DFT results

Pb2GeSi5 (space group Cm) | GGA-PBEsol | average of the 4 shortest interatomic distances from the Pb site 2.670 Å
Pb6SSe5 (space group Cm) | GGA-PBE | average of the 4 shortest interatomic distances from the Pb site 3.004 Å